When the etch step (*Ge)2SiCl2 + Cl2(g) → (*Ge)SiCl3 + *GeCl (Cl2 breaking the Si-Ge back bond; once the site has reacted with 1 Cl2) on Si$_{0.5}$Ge$_{0.5}$(100)(2×1) with two Cl per dimer (one on each atom) (at the Si atom initially bonded to two Cl (2.03, 2.09 Å) and two Ge (2.37, 2.43 Å), 2.43 Å bond cleaved, 1.22 nm² surface cell) is calculated with HSE06-D3(BJ)//r2SCAN+rVV10 (remark: r2SCAN+rVV10 missed its lab check on barriers; a lower path may exist; includes the strain of a crowded layer; one random arrangement of the alloy), the activation barrier (from the adsorbed state) is 0.62 eV, the transition-state energy (relative to the separated reactants) is 0.38 eV, the reverse barrier is 2.53 eV and the overall barrier (largest rise from any state to a later one) is 0.62 eV.
When the Ta interstitial in 4H-SiC (4H, q = +3, without phonon-carrier scattering, isotropic average) is calculated with r2SCAN + T-matrix and Boltzmann transport (remark: this method missed its lab check on dopants that give free carriers; the defect's scattering is probably a little low), the threshold defect concentration (lowering the lattice thermal conductivity at 300 K by 10%) is 7.6e+17 cm⁻³ and the threshold defect concentration (lowering the lattice thermal conductivity at 300 K by 50%) is 1.7e+19 cm⁻³.
We ran optB88-vdW//rev-vdW-DF2 on the reaction Ni(Me-amd)* → Ni* + Me-amd* on Si-terminated NiSi2(111) precovered with 15.6 Ni per nm² (1.15 nm² cell, Me-amd: N,N'-dimethylacetamidinate) (remark: the same calculation in rev-vdW-DF2 missed its lab check on clean surfaces' barriers; the saddle has no imaginary mode on a rigid slab) and found that its activation barrier from the adsorbed reactant is 0.45 eV and its reverse activation barrier from the separately adsorbed products is 0.26 eV.
We ran RPBE-D3//r2SCAN+rVV10 on NH$_2$ on an initially clean (100) surface of NiO (molecularly adsorbed at 0.73 per nm²) (remark: not checked against measurements; no Hubbard U) and found that its adsorption energy (negative if bound) is -1.63 eV.